First-principles data

compound  space group  functional  result
Hf2TaRu5Si2  No. 127  DFT (r2SCAN)  perceptual lightness L* 78; a* value 0.00; b* -1; CIELAB chroma C* 1
Ca8Pt2Cu  No. 8  DFT (r2SCAN)  worst-axis ρ_0λ 30.0 ×10⁻¹⁶ Ω m²
Pt3GaB  No. 155  DFT (r2SCAN)  5d-projected electron count per Pt site in the occupied bands 8.9; Pt 5d-band center vs. E_F (occupied states) -4.00 eV; 4s-projected electron count per Ga site in the occupied bands 1.3; Ga 4s-band center vs. E_F (occupied states) -6.95 eV; 4p-projected electron count per Ga site in the occupied bands 2.0; Ga 4p-band center vs. E_F (occupied states) -4.23 eV
Ti4CoNiAs2  No. 6  DFT (r2SCAN)  shear modulus 80.8 GPa; Young's modulus 206 GPa; Poisson's coefficient ν 0.28; density 6.43 g/cm3; B 151 GPa; A_U 0.70
TiV2Co  No. 71  DFT (r2SCAN)  electric field gradient V_zz at Ti -1.09 ×10²¹ V/m²; asymmetry parameter of the electric field gradient at Ti 0.45; magnitude of the Ti quadrupole coupling constant 6.49 MHz; highest pure quadrupole resonance frequency of titanium 1.36 MHz; electric field gradient V_zz at V -1.94 ×10²¹ V/m²; asymmetry parameter of the electric field gradient at V 0.85
C25H27N3O4  No. 1  r²SCAN+rVV10  average Bader volume of C 9.7 Å³; average Bader volume of H 6.4 Å³; average Bader volume of O 16.7 Å³; average Bader volume of N 11.8 Å³
Ba2PdCu  No. 11  DFT (r2SCAN)  bare plasma frequency ω_pl 3.38 eV; root-mean-square Fermi velocity 4.62 ×10⁵ m/s; figure of merit ρ_0λ 21.1 ×10⁻¹⁶ Ω m²; lowest plasma frequency ω_p 2.84 eV; max. plasma freq. 3.89 eV; resistivity scaling figure of merit ρλ for the best axis 17.1 ×10⁻¹⁶ Ω m²
Fr2ThI6  No. 225  r²SCAN+SOC  spin splitting of the valence band 0.00 meV; valence-band spin-splitting constant 0.00 eV Å; conduction band spin-splitting energy 0.00 meV; conduction-band spin-splitting constant α 0.00 eV Å
AgBSe2  No. 4  DFT (r2SCAN)  VB1–VB2 splitting 0.76 eV
Zr2AlSn3  No. 38  DFT (r2SCAN)  unscreened plasma energy of the conduction electrons 3.28 eV; minimum Drude plasma frequency over polarization directions 2.53 eV; position of the lowest plasmon resonance 15.67 eV; solar absorptance α_s (opaque) 46 %; VLT (10 nm film) 18 %; hyperbolic bandwidth 0.00 eV
DyHCl2  No. 194  r²SCAN+rVV10  VB1–VB2 splitting 0.25 eV
C16H16FN3O4  No. 2  r²SCAN+rVV10  effective mass of holes in the a direction 3.4 m_0; m_h* (8° from b*) 16 m_0